Relaxed structures from a DFT study of these cases:
- cleavage on the (110) plane of ZnTe (F-43m)
- the (110) surface of ZnTe (F-43m); cut between atomic planes 2.16 Å apart, with Zn and Te outermost on both sides

They can include metastable forms, forms that only their symmetry keeps from distorting, and reference structures, such as a clean host or a free molecule. Many lattices were held, and may come from another functional. Learned potentials proposed many of the starting structures, and made any amorphous part.

A slab (9 Te and 9 Zn atoms), relaxed in r2SCAN with the first 6 atoms held:
18
Lattice="4.3247 0 0 0 6.116 0 0 0 29.8" pbc="T T F"
Zn 0 0 12.737
Te 2.163 1.529 12.737
Zn 2.163 3.058 14.899
Te 0 4.587 14.899
Zn 0 0 17.061
Te 2.163 1.529 17.061
Te 0.007 4.716 6.061
Zn 2.169 3.504 6.792
Zn 0.005 6.086 8.31
Te 2.168 1.512 8.438
Te 0.004 4.605 10.549
Zn 2.166 3.066 10.59
Zn 2.159 3.066 19.208
Te 4.321 4.605 19.25
Te 2.158 1.512 21.361
Zn 4.32 6.086 21.488
Zn 2.156 3.504 23.006
Te 4.319 4.716 23.737
